1. orthorhombic CdAs (Pbca, No. 61): r2SCAN meta-GGA B0 59 GPa
2. orthorhombic Lu3Be2Si3 (Cmcm, No. 63): r2SCAN meta-GGA B0 98 GPa
3. monoclinic Ti3SiO8 (C2/c, No. 15): r²SCAN+U B0 249 GPa
4. ZrNbO4 (P-1): r2SCAN meta-GGA B0 228 GPa
5. monoclinic NiSiB2O6 (C2/c, No. 15): r²SCAN+U B0 221 GPa
6. olivine-type CaMnGeO4: r²SCAN+U+rVV10 B0 108 GPa
7. CoTiN2 (P3m1): r2SCAN meta-GGA B0 212 GPa
8. tetragonal PtGaSi (P4/nmm, No. 129): r2SCAN meta-GGA B0 143 GPa
9. orthorhombic Nb2V10Au3Hg (Pmmm, No. 47): r2SCAN meta-GGA B0 150 GPa
10. Na2Sr2Nb6W3Te3O36 (P-3m1): r2SCAN meta-GGA B0 88 GPa
11. tetragonal MgCd2As2 (P42/nmc, No. 137): r²SCAN+rVV10 B0 51 GPa
12. triclinic HgZn2In4Se9 (P1, No. 1): r²SCAN+rVV10 B0 38 GPa
13. monoclinic KSb (P21/c, No. 14): r²SCAN+rVV10 B0 18 GPa
14. rhombohedral (NH4)3Ta3Cl10 (R-3m, No. 166): r2SCAN meta-GGA B0 8 GPa
15. monoclinic AgMg2(PO4)2 (P21/c, No. 14): r2SCAN meta-GGA B0 88 GPa
16. rhombohedral YCr2Mo5O12 (R3, No. 146): r²SCAN+U B0 194 GPa
17. CdNiO2 (R-3m): r2SCAN meta-GGA B0 178 GPa
18. tetragonal Be4As2S (P-4m2, No. 115): r²SCAN+rVV10 B0 88 GPa
19. orthorhombic LuMnB2 (Pnma, No. 62): r2SCAN meta-GGA B0 134 GPa
20. NaFe4In2SbO12 (P21/c): r²SCAN+U B0 169 GPa
21. Ca2RhO5 (Pna21): r2SCAN meta-GGA B0 90 GPa
22. CsCeCl3 (Pnma): r²SCAN+U B0 21 GPa
23. rhombohedral MgZn4Fe2O8 (R3m, No. 160): r²SCAN+U B0 147 GPa
24. NaTlBr4 (P21/c): r²SCAN+rVV10 B0 11 GPa